First-principles data

formula & symmetry & functional & bulk modulus K [GPa] \\
\hline
rhombohedral lithium rhenium chloride Li2ReCl6 & R-3, rhombohedral & HSE06+D3(BJ) & 20 \\
hexagonal Mg-Pd-Ag compound MgPd2Ag3 & P6/mmm, hexagonal & HSE06 hybrid DFT & 91 \\
tetragonal rhodium cobalt palladium arsenide RhCoPd2As2 & P-4m2, tetragonal & PET-OMat-S (machine-learned potential) & 156 \\
TiV2TaC4 & Pmm2 & DFT (PBEsol) & 312 \\
monoclinic strontium silver gold oxide Sr2AgAuO4 & C2/m, monoclinic & CAM-B3LYP & 91 \\
tetragonal Ba2ZrS2Se2 & I4/mmm, tetragonal & DFT (PBEsol) & 58 \\
Rb2LiIrO6 & Fm-3m & DFT (PBEsol) & 49 \\
rhombohedral zinc platinum oxide ZnPtO3 & R3c, rhombohedral & MACE-MPA-0 (machine-learned potential) & 189 \\